Task: estimate the MACE-MPA-0 (machine-learned potential) result for CIrMgMnRu (Pmmm) (remark: not the ground state).
Answer: min. optical phonon freq. at Γ (imag. as negative) 74.25 cm⁻¹

Q: What does BEEF-vdW give for In2Ga3P4Sb (R3m)?
A: The min. optical phonon freq. at Γ (imag. as negative) is 25.44 cm⁻¹.

Task: estimate the r2SCAN result for InAlO3 (R3c).
Answer: min. optical phonon freq. at Γ (imag. as negative) 150.9 cm⁻¹, mean clamped-ion dielectric constant 3.845 and direction-averaged n(0) 1.961

Task: estimate the r2SCAN result for Ti6CuP2 (P-62m).
Answer: min. optical phonon freq. at Γ (imag. as negative) 157.6 cm⁻¹

Q: What does MACE-MPA-0 (machine-learned potential) give for dibarium trisilicate (Ba2Si3O8) (C2/m)?
A: The min. optical phonon freq. at Γ (imag. as negative) is 16.40 cm⁻¹.

Q: What does MACE-MPA-0+D3(BJ) (machine-learned potential) give for Sr4Te3 (R-3m)?
A: The min. optical phonon freq. at Γ (imag. as negative) is 38.40 cm⁻¹.

Q: What does PBEsol give for Ga4AlBP6 (P3m1)?
A: The min. optical phonon freq. at Γ (imag. as negative) is 53.88 cm⁻¹.

Task: estimate the PBEsol result for CdCl6InTi (P312).
Answer: min. optical phonon freq. at Γ (imag. as negative) 36.07 cm⁻¹

Task: estimate the r²SCAN+D3(BJ) result for C12H16HgN2S8 (C2/m).
Answer: min. optical phonon freq. at Γ (imag. as negative) 11.07 cm⁻¹, mean clamped-ion dielectric constant 3.655 and direction-averaged n(0) 1.912

Task: estimate the PET-OMAD-S (machine-learned potential) result for In2Ga5PAs6 (R3m).
Answer: min. optical phonon freq. at Γ (imag. as negative) 27.98 cm⁻¹

Task: estimate the PET-MAD-S 1.6 (machine-learned potential) result for AuRuSr2Zn6 (C2/m) (remark: doubtful).
Answer: min. optical phonon freq. at Γ (imag. as negative) 34.96 cm⁻¹

Task: estimate the PET-OMat-S (machine-learned potential) result for HgInPSe (R3m).
Answer: min. optical phonon freq. at Γ (imag. as negative) 32.03 cm⁻¹

Q: What does HSE06 give for GdPdSn (P-62m)?
A: The min. optical phonon freq. at Γ (imag. as negative) is 87.05 cm⁻¹.

Q: What does SevenNet-0+D3(BJ) (machine-learned potential) give for Al2GaS3 (C2/m)?
A: The min. optical phonon freq. at Γ (imag. as negative) is 41.11 cm⁻¹.

Q: What does MACE-MPA-0 (machine-learned potential) give for CHfSiSn (Pmm2)?
A: The min. optical phonon freq. at Γ (imag. as negative) is -102.4 cm⁻¹.

Task: estimate the PET-OMAD-S (machine-learned potential) result for C5NbZr5 (C2/m).
Answer: min. optical phonon freq. at Γ (imag. as negative) 157.9 cm⁻¹

Q: What does PET-MAD-S 1.6 (machine-learned potential) give for AgF6KZn2 (P4/mmm)?
A: The min. optical phonon freq. at Γ (imag. as negative) is 32.04 cm⁻¹.

Task: estimate the PET-OMat-S (machine-learned potential) result for Ag2HgPbS2Te2 (Aem2).
Answer: min. optical phonon freq. at Γ (imag. as negative) 17.00 cm⁻¹

Task: estimate the PET-OMAD-S (machine-learned potential) result for Ag3BrI2 (Imm2).
Answer: min. optical phonon freq. at Γ (imag. as negative) 19.66 cm⁻¹

Q: What does r2SCAN give for Ru6CoSi7 (P4/mmm)?
A: The min. optical phonon freq. at Γ (imag. as negative) is 50.88 cm⁻¹.

Q: What does vdW-DF-C09 give for RuPt (P4/mmm)?
A: The min. optical phonon freq. at Γ (imag. as negative) is 157.8 cm⁻¹.

Task: estimate the r2SCAN result for GeMn2Rh3 (P-3m1).
Answer: min. optical phonon freq. at Γ (imag. as negative) 149.6 cm⁻¹

Q: What does PET-MAD-S 1.6 (machine-learned potential) give for BaPb2Te3 (P-3m1)?
A: The min. optical phonon freq. at Γ (imag. as negative) is 20.76 cm⁻¹.

Q: What does MACE-MPA-0 (machine-learned potential) give for Bi2FeO6Sc (R-3)?
A: The min. optical phonon freq. at Γ (imag. as negative) is 97.94 cm⁻¹.